DFT results

hydroxylated anatase TiO2(001), with 4.7 terminal OH per nm², recoil ejection of OH from the surface, kick along the outward normal to the group OH as a whole, which has 1 O-Ti bond to the surface and whose O lies 0.75 Å below the highest atom, 1.28 nm² cell at 0 K; DFT-r2SCAN; length of its O-Ti bond to the surface (before the kick): 1.86 Å; O-H bond length within the group (before the kick): 0.97 Å; total Bader charge of the group (before the kick): -0.54 e; Bader charge of the kicked O (before the kick): -1.18 e; mean Bader charge of the Ti bonded to it (before the kick): 2.24 e